Simulation summary

compound  symmetry  case  functional  depth of the deepest energy level introduced by nitrogen [eV]  acceptor level position above Ev [eV]
orthorhombic Al4SnO7  Pmn2_1  substitutional N impurity at the O site (N(O))  r2SCAN, against HSE06's band edges  2.12  2.12